Computed values

Q: What does DD-PBE0 on HSE06 geometries give for F on O's site next to Sc on Hf's site in HfO2 (space group Pca21) (charge -1, spin 1/2, on the O site with 3 Hf at a mean 2.10 Å, about C1 symmetry, nucleus: Hf with 7 O at 2.05 to 2.23 Å, 3.41 Å from the atom with the most spin) (remark: hardly checked against measurements for such a metal; this charge is never the stable one; the electron may be partly the host's own; the orbital term is left out, and may be large; the isotropic part lacks core polarization)?
A: The isotropic ¹⁷⁷Hf hyperfine coupling a is 32.9 MHz and the axial ¹⁷⁷Hf hyperfine coupling b (A∥ = a + 2b) is -0.92 MHz.